DFT results

r²SCAN run on Mg12AuIn3 (space group P4/mmm), Cd substituting for In (CdIn) (site 1 of 2), 1 in 6 (remark: doubtful) finished: density of states within about 0.4 eV of the Fermi level = 0.405 states/eV per atom
r²SCAN+SOC run on Ta2Nb2Ir5 (space group Immm) (remark: doubtful: the cells may differ in a second way, such as a distortion that only some of them made, so their differences needn't come from the stated change) finished: density of states within about 0.4 eV of the Fermi level = 0.542 states/eV per atom
r²SCAN run on SrAg3Ga2 (space group P-1) finished: density of states within about 0.4 eV of the Fermi level = 0.423 states/eV per atom
PET-OMat-S (machine-learned potential) run on Y2CuAgSe4 (space group Pm) finished: volume = 24.9 Å³/atom
r²SCAN run on CuSiAsS (space group R3m) finished: volume = 19.0 Å³/atom
PBEsol run on Tl2HgGeBr6 (space group R3), Pt substituting for Tl (site 1 of 2), 1 in 6 finished: net spin moment of the cell = 1 μB, largest spin moment on one atom = 0.443 μB
BLYP run on La2Ir2Ni (space group Immm) finished: volume = 22.4 Å³/atom
WC run on Ag2GeS3 (space group Imm2), (100) surface, 5.7 Å film finished: ionization potential = 5.40 eV